Calculated properties

formula  symmetry  case  theory  remark  result
CuPt-ordered In0.5Ga0.5P  R3m, No. 160  neutral In antisite on the P site (In_{P}) (next to 1 Ga and 3 In), supercell size: 28 atoms  DFT-PBEsol  doubtful  M_tot per cell 0.119 Bohr magnetons; largest local magnetic moment (spin contribution) 0.017 Bohr magnetons
Si7Ge  P-43m  -  PET-OMat-S (machine-learned potential)  -  bulk modulus B0 84 GPa
Ti6CN5  P-1  neutral N vacancy (site 3 of 3), 24-atom cell, from the pure elements  PET-MAD-S 1.6 (machine-learned potential)  -  E_form 2.91 eV
BiSbSeTe2  R3m  sheet, 2 layers  PBE+D3(BJ)  -  cleavage energy Ecl 0.45 J m⁻²